{"compound": "Rb2NaSbCl6", "space_group": "I4/m", "method": "r2SCAN+rVV10, calibrated", "antimony-121 chemical isomer shift [mm/s]": -10.97}